{"compound": "Ta-Ti-Co compound TaTiCo2", "space_group": "Pmmm", "system": "atomic ordering with Pmmm symmetry", "method": "PBEsol", "remark": "doubtful: the cells may be in different spin or electronic states, so their differences needn't come from the stated change", "589 nm reflectivity [%]": 51.95, "n(589 nm)": 3.830, "optical extinction coefficient at a wavelength of 589 nm": 2.924, "n(193 nm)": 0.935, "optical extinction coefficient at a wavelength of 193 nm": 2.577}
{"compound": "Sr8SnPbO12", "space_group": "R-3", "system": "+2% uniaxial strain along [11-20], other dimensions held", "method": "PET-MAD-S 1.6+D3(BJ) (machine-learned potential)", "energy difference ΔE with respect to the unstrained lattice [meV/atom]": 2.610, "σ (uniaxial, tension positive) [GPa]": 2.648}
{"compound": "SnGe8C", "space_group": "R3m", "method": "PBEsol", "formation energy [eV atom⁻¹]": 0.32}
{"compound": "Co-Pt compound Co2Pt", "space_group": "P-3m1", "system": "biaxial ε_∥ = +1%, (0001) plane", "method": "PBEsol", "magnetic moment [μ_B/atom]": 1.24}
{"compound": "MgCd2Zn3Te6", "space_group": "Cm", "system": "-2.25% biaxial strain in the (010) plane, other dimensions held", "method": "r²SCAN", "m_e* [m_e]": 0.13}
{"compound": "AlInSi2S6", "space_group": "P312", "method": "r2SCAN+D3(BJ)", "formation energy [eV atom⁻¹]": -0.88}
{"compound": "Zr2CoSi2", "space_group": "C2/m", "system": "+1.5% uniaxial strain along [001]", "method": "r²SCAN", "density of electronic states g(E) within roughly 0.2 eV on either side of the Fermi level [states/eV per atom]": 0.673, "energy difference ΔE with respect to the unstrained lattice [meV/atom]": 2.715, "σ (uniaxial, tension positive) [GPa]": 3.674}
{"compound": "Ru-Cu-Pt-Al compound Ru2Cu3PtAl6", "space_group": "P4/mmm", "method": "HSE06", "average volume per atom [A^3/atom]": 13.4}
{"compound": "SrHg2InBi", "space_group": "C2/m", "method": "LAK", "calculated bandgap [eV]": 0.00}
{"compound": "LaTi7O12 (lanthanum titanium oxide)", "space_group": "Im-3", "method": "PBEsol", "ρ [g/cm3]": 5.165, "mean NN distance [Å]": 2.032, "lattice parameter along the a axis [Å]": 7.538, "average first-shell bond length around the Ti site [Å]": 2.002}
{"compound": "Bi2RuFeO6 (bismuth ruthenium iron oxide)", "space_group": "P4/mmm", "method": "PBEsol", "average volume per atom [A^3/atom]": 11.8}
{"compound": "FeI3 (iron iodide)", "space_group": "P-31m", "method": "HSE06", "magnetic moment [μ_B/atom]": 1.25}
{"compound": "Cd4Mn6TeS3Se6", "space_group": "Pm", "system": "spins alternating (010) planes", "method": "PBEsol", "magnetic moment [μ_B/atom]": 0.00}
{"compound": "Mn2IrAl2B2 (manganese iridium aluminum boride)", "space_group": "Cmmm", "method": "OFR2", "calculated bandgap [eV]": 0.00}
{"compound": "NiSiP2", "space_group": "P-4m2", "method": "LDA", "average volume per atom [A^3/atom]": 16.2}
{"compound": "FeP", "space_group": "I4/mmm", "experimental value": "FeP (MnP type, Pnma): ordered moment = 0.41 μB (for Fe, double-helix order)", "method": "HSE03", "highest spin magnetic moment among all atomic sites [μB]": 2.775}
{"compound": "PtNi2Sn4", "space_group": "R-3m", "method": "PBEsol", "formation energy [eV atom⁻¹]": -0.38}
{"compound": "O1-NiO2", "space_group": "P-3m1", "system": "-3% uniaxial strain along [0001]", "method": "rVV10", "remark": "doubtful: it relaxed to a cell whose proportions differ from the given one's by over 8%", "m_e* [m_e]": 0.69}
{"compound": "InCr4NiSe8 (indium chromium nickel selenide)", "space_group": "F-43m", "system": "+1.5% [001] uniaxial strain", "method": "PBEsol", "remark": "doubtful", "magnetic moment [μ_B/atom]": 0.78}
{"compound": "CsKPdSe2 (cesium potassium palladium selenide)", "space_group": "Imm2", "method": "r²SCAN", "harmonic mean of the directional hole effective masses [m_e]": 1.103}
{"compound": "Mn2Zr2CSi2", "space_group": "I4/mmm", "method": "PBEsol", "Voigt–Reuss–Hill shear modulus [GPa]": 119.0, "modulus of elasticity (Hill average) [GPa]": 296.0, "c11 [GPa]": 389.3, "c12 [GPa]": 137.7, "c13 [GPa]": 72.60, "c33 [GPa]": 391.5}
{"compound": "Na4Si3Ge", "space_group": "Pmm2", "system": "+1% biaxial strain in the (010) plane", "method": "TPSS", "density of electronic states g(E) within roughly 0.2 eV on either side of the Fermi level [states/eV per atom]": 0.266}
{"compound": "RbMg4PAs2", "space_group": "P4/mmm", "method": "HSE06", "remark": "doubtful", "m_e* [m_e]": 0.37}
{"compound": "B20 CrGe", "space_group": "P213", "system": "-1% biaxial strain in the (001) plane", "method": "PBEsol", "average volume per atom [A^3/atom]": 12.8}